{"formula": "LaRuCoB2", "sg": "I-4m2", "case": "(100) facet, t_film = 7.5 Å", "xc": "HISS+SOC", "work function Φ [eV]": 4.0}